Calculated properties

Crystal; Symmetry; System; Functional; Result; experimental value
trigonal Ga4Se5Zn; P-3m1, #164; -; HSE06+D3; total (electronic + ionic) dielectric constant 8.9; -
Zr8C2N3; C2/m; -; DFT-r2SCAN; ΔEf -1.21 eV atom⁻¹; -
(111) cubic Ca6FNSn2 surface; Fm-3m, #225; -; DFT-r2SCAN; VBM depth below vacuum 3.38 eV; -
(001) tetragonal In2Te surface; P4/nmm, #129; -; r2SCAN+rVV10; electron work function 3.94 eV; -
rhombohedral ordered In0.5Al1.5O3; R3, #146; carriers: electrons; a thermal average over PBEsol's bands (fitted to HSE06's); HSE06 conductivity effective mass of electrons 0.393 mₑ; -
cubic barium fluoride; Fm-3m, #225; temperature: 300; DFT-HSE06; HSE06 lattice thermal conductivity κ_lat in the c direction at room temperature from the phonon Boltzmann equation 5.27 W/m-K; thermal conductivity 0.12 W/(cm K) (fluorite, single crystal, 273 K)
rhombohedral BeTe2Zn; R3m, #160; -; DFT-HSE06; theoretical energy band gap 2.59 eV; -
monoclinic Be2ClF7; Cc, #9; -; r2SCAN+rVV10; ΔEf -2.38 eV atom⁻¹; -
rhombohedral ordered MgSe0.5S0.5; R-3m, #166; -; HSE06 with spin-orbit coupling where it matters, over all directions; electron band mass 0.48 mₑ; -
(NO)(PF5)(PF6); P1; -; BSE on r2SCAN; "O K-edge linear dichroism 15.36 Mb; BSE core-exciton binding energy of the first O K-edge peak 8.0 eV"; -
cubic LaN (lanthanum nitride); F-43m, #216; -; DFT-HSE06; ΔEf -1.29 eV atom⁻¹; LaN (Fm-3m): formation enthalpy -71 kcal/mol (298 K)
rhombohedral ordered TlScTe1.5Se0.5; R-3m, #166; gap: own, wavelength: 365, period: 100, width: 30, height: 150; r2SCAN, with independent particles; "film RI at 365 nm 3.73; film k at 365 nm 2.20"; -
ε-NbN; P63/mmc; (10-11) surface; DFT-r2SCAN; electron work function 3.45 eV; NbN (phase not stated): work function 3.92 eV
orthorhombic AlGa4InN6; Pmm2, #25; carriers: holes; full matrix elements in PBEsol, on HSE06's bands; μp (full-matrix-element calculation) 83 cm2/V·s; -
rhombohedral In3Te; R-3m, #166; -; r2SCAN+rVV10; "theoretical density 6.81 g/cc; energy above the lowest-energy combination of other phases 48 meV per atom; crystal binding energy relative to isolated atoms 2.78 eV atom⁻¹; N(EF) 0.38 per eV per atom"; -
tetragonal CdLaOP; P4/nmm, #129; -; DFT-HSE06; theoretical energy band gap 2.19 eV; -